DFT results

With LDA, we obtain for the platinum iridium cobalt silicide PtIr2CoSi4 in Pm, no. 6 a cell volume per atom of 14 A^3/atom.
Calculations on TiZr3O6Se2 in Pm, no. 6 with RPBE (remark: doubtful: it includes the strain energy of another functional's geometry) yield an E_f of -2.5 eV atom⁻¹.
Calculations on the magnesium copper oxide Mg4CuO5 in I4/mmm, no. 139 (biaxially strained by -1% in the (001) plane) with PET-OMat-S (machine-learned potential) yield an E(ε) − E(0) of 1.511 meV atom⁻¹ and a mean in-plane normal stress in the tension-positive convention of -2.553 GPa.
With PET-OMAD-S (machine-learned potential), we obtain for the indium gallium aluminum antimonide In2GaAlSb4 in Pm, no. 6 a B0 of 45 GPa.
Calculations on the palladium germanide Pd2Ge in P63/mmc, no. 194 with LDA yield a N(E) within ~0.2 eV of EF of 0.499 states/eV per atom.
Calculations on PbAu4GeP4 in Amm2, no. 38 with vdW-DF2 yield a N(E) within ~0.2 eV of EF of 0.396 states/eV per atom.
Calculations on BiFeSrPbO6 in F-43m, no. 216 with r²SCAN (remark: not the ground state) yield a highest spin moment of any atom of 2.849 μ_B.
Calculations on the zirconium bismuth arsenide Zr5Bi3As in P63/mcm, no. 193 with MACE-MPA-0 (machine-learned potential) yield a cell volume per atom of 22 A^3/atom.
Calculations on WMoIrPt intermetallic in Pmm2, no. 25 with PW91 yield a N(E) within ~0.2 eV of EF of 0.519 states/eV per atom and a mean Fermi velocity ⟨vF⟩ of 5.280 10⁵ m/s.
With GW (G0W0@PBEsol), we obtain for 4H-C a theoretical bandgap energy of 5.8 eV. As measured, C (diamond II, Fd-3m) has a band gap of 5.47 eV.
Calculations on NbMnCoAl intermetallic in F-43m, no. 216 (biaxially strained by -0.5% in the (001) plane) with r²SCAN yield a softest optical mode frequency at q = 0 (negative if unstable) of 235.8 cm⁻¹.
Calculations on the lead ruthenium tin oxide Pb2RuSnO6 in P4/mmm, no. 123 with PBE yield a ρ_calc of 9.076 g cm⁻³, an average nearest-neighbor distance ⟨dNN⟩ of 2.179 Å, a length of lattice vector a of 4.023 Å, a unit cell dimension c of 8.255 Å and an average nearest-neighbor distance at the 6-coordinate Ru site of 2.015 Å.
Calculations on Ta8CN7 in Pm, no. 6 with PBEsol yield a cell volume per atom of 13 A^3/atom.
Calculations on LiSr2ReO6 in Fm-3m (on the lattice of LiBa2ReO6) with HSE06@PBE yield a theoretical bandgap energy of 3.4 eV.
Calculations on HgPBr in Cm (-0.75% biaxial strain in the (001) plane) with PBE+D3(BJ) yield a N(E) within ~0.2 eV of EF of 0.131 states/eV per atom, an E(ε) − E(0) of 1.004 meV atom⁻¹ and a mean in-plane normal stress in the tension-positive convention of -0.756 GPa.
Calculations on Nb4MoN5 in R-3m (at 5 GPa) with PBEsol yield a length of lattice vector a of 3.083 Å, a unit cell dimension c of 37.29 Å, a ρ_calc of 8.726 g cm⁻³, an average nearest-neighbor distance ⟨dNN⟩ of 2.165 Å, a shortest bond length from N to its first coordination sphere of 2.153 Å and a first-shell N bond distance (max.) of 2.190 Å.
With r²SCAN, we obtain for W2SSe3 in P3m1, no. 156 (-1% [1-100] uniaxial strain) a theoretical lowest direct bandgap of 1.477 eV.
With LDA, we obtain for Pb2TiMnO6 in P4/mmm (-2.4% uniaxial strain along [110], other dimensions held) a magnetic moment of 0.3 Bohr magnetons per atom.
Calculations on the gallium aluminum arsenide GaAl3As4 in Cm, no. 8 (ordering with Cm symmetry, 42% of pairs unlike) with PBEsol yield a cell volume per atom of 23 A^3/atom.
Calculations on an ultrathin sheet of indium gallium selenide InGaSe2 with PBE0@PBE (remark: doubtful) yield an ionization energy of 6.8 eV.
Calculations on SnHfSi2O8 in Pm, no. 6 (biaxially strained by +1% in the (001) plane) with PBEsol yield a cell volume per atom of 10 A^3/atom.
Calculations on rock salt ScN with MACE-MPA-0 (machine-learned potential) yield a G_VRH of 163.7 GPa, a Hill-averaged Young's modulus of 381.8 GPa, an elastic stiffness coefficient c11 of 384.2 GPa, an elastic stiffness coefficient c12 of 94.14 GPa, an elastic stiffness coefficient c44 of 177.4 GPa and a Hill-averaged Poisson ratio of 0.167.
With PET-OMat-S (machine-learned potential), we obtain for AgAl7 intermetallic in P-6m2, no. 187 an E_f of 0.0 eV atom⁻¹.
Calculations on In2GaAl3N6 in Cm (+0.75% biaxial strain in the (001) plane) with PBEsol yield a cell volume per atom of 12 A^3/atom.